DFT results

beta-Si₃N₄, arsenic at the silicon position (As(Si)), charge state -3, As relaxed off-center, resembling an interstitial–vacancy pair / GGA-PBEsol / on-site IFC of As (softest axis) 6.7 eV/Å² / As self-force constant in the principal direction of intermediate stiffness 13.9 eV/Å² / As self-force constant along the stiffest principal axis 22.2 eV/Å²